First-principles data

* rhombohedral Ac4Ce3LaN8 (space group R-3m): r2SCAN meta-GGA calculated energy gap 0.00 eV
* orthorhombic CaVO3 (space group Pnma): HSE06 hybrid DFT calculated energy gap 1.72 eV
* tetragonal Al9Ir2La (space group I4_1/amd): r2SCAN meta-GGA calculated energy gap 0.00 eV
* orthorhombic NbSr2O3N (space group Cmcm): HSE06 hybrid DFT calculated energy gap 1.52 eV
* tetragonal FeMnMg6O8 (space group P4/mmm): HSE06 hybrid DFT calculated energy gap 2.86 eV
* NaMgHg2F8 (space group C2/m): HSE06 hybrid DFT calculated energy gap 0.00 eV
* hexagonal NiCeSiH2 (space group P6_3/mmc): HSE06 hybrid DFT calculated energy gap 0.00 eV
* monoclinic Au5Ag5Pd2 (space group C2/m): r2SCAN meta-GGA calculated energy gap 0.00 eV
* triclinic CuS2Cl6 (space group P-1): HSE06 hybrid DFT calculated energy gap 2.08 eV
* monoclinic ThI2Cl2 (space group C2/m): HSE06 hybrid DFT calculated energy gap 3.70 eV
* triclinic MoRbH2Cl8 (space group P-1): HSE06 hybrid DFT calculated energy gap 1.37 eV
* Pd7ZnAs2 (space group I4/mmm): r2SCAN meta-GGA calculated energy gap 0.00 eV
* NaCu2VSe4 (space group P-42m): HSE06 hybrid DFT calculated energy gap 1.63 eV
* rhombohedral USrO4: HSE06 hybrid DFT calculated energy gap 3.55 eV
* Ba7Ta2Nb4O21 (space group R-3m): r2SCAN meta-GGA calculated energy gap 0.00 eV
* orthorhombic NbZrB3 (space group Cmcm): r2SCAN meta-GGA calculated energy gap 0.00 eV